crystal	symmetry	system	method	remark	magnetization M [μB/atom]
Fe-Ir-Pt compound Fe₂Ir₄Pt₃	C2/m, No. 12	same cell size and shape as Fe₂Ir₄Ni₃	HSE06	-	0.87
uranium cobalt sulfide (U₂CoS₅)	C2/c, No. 15	(001)-plane biaxial strain: +1.5%	HISS	-	0.62
Mn3N2	I4/mmm	-	OFR2	not the ground state	1.37
Ti-Ag compound Ti₅Ag₃	P4/mmm, No. 123	-	PBEsol+SOC	-	0.08
Fe-Pt-Pd-Ni compound Fe₂PtPdNi₄	P4/mmm, No. 123	-	HSE03	-	1.39
VReSe2Te2	P-6m2	-	LDA	-	0.12
lead manganese fluoride (PbMn₂F₆)	P-31m, No. 162	ferromagnetic configuration	r2SCAN	-	1.11
iron tin telluride (Fe₃SnTe₂)	P6₃/mmc, No. 194	-	LDA	-	0.99